Simulation summary

## BrCs6H4I in C2/m, #12
AM05 results
remark: doubtful: it includes the strain energy of another functional's geometry
energy of mixing from Cs3H2Br and Cs3H2I in the P-3m1 structure: 2.365 meV/atom